At the r²SCAN level, Co2La3B2N3 (space group I4/mmm, No. 139) shows a Vzz at the Co nucleus of 4.54 ×10²¹ V/m², a ηQ(Co) of 0.00, an unsigned quadrupole coupling constant (QCC) of Co of 46.2 MHz, a max. NQR freq. (Co) of 9.89 MHz, a Vzz at the B nucleus of -1.18 ×10²¹ V/m² and a ηQ(B) of 0.00.
At the r²SCAN level, KZn4B3O9 (space group P2/c, No. 13) shows a Vzz at the K nucleus of 3.10 ×10²¹ V/m², a ηQ(K) of 0.36, an unsigned quadrupole coupling constant (QCC) of K of 4.52 MHz and a max. NQR freq. (K) of 2.31 MHz.